- solid Zr(hmds)2(NMe2)Cl, molecular crystal, space group P21/c, 8 formula units per primitive cell: rev-vdW-DF2 mass per unit volume 1.282 g/cm³, unique-axis length 28.996 Å
- solid C2H9B3Cl2N4 (SMILES CN(C)B1NB(Cl)NB(Cl)N1), molecular crystal in the P-1 structure, primitive cell of 4 formula units: rev-vdW-DF2 mass per unit volume 1.474 g/cm³, lowest optic mode frequency at the Brillouin-zone centre 33 cm^-1
- charge-compensated La-doped tetragonal HfO2 (P42/nmc) with La on 6.25% of cation sites and vacancies on 1.56% of O sites, epitaxial constraint: polar phase (111), biaxial strain +3%, orientation of lowest energy for this phase, 1 SQS, Hf30La2O63: r²SCAN+rVV10 (remark: the tetragonal cell is distorted, and is tetragonal only on average) density (ρ) 9.963 g/cm³, effective polar phonon frequency 226 cm^-1
- Ni3Si [Pm-3m], randomly placed Ni atoms on Si sites, 5.8 per 100 lattice sites, i.e. 23% of the Si sublattice, ferromagnetic initialization: PBEsol D_calc 8.47 g/cm³, (V − V_perfect)/V_perfect at equal number of lattice sites (uncertainty ≥ 0.5 pp) 0.0 %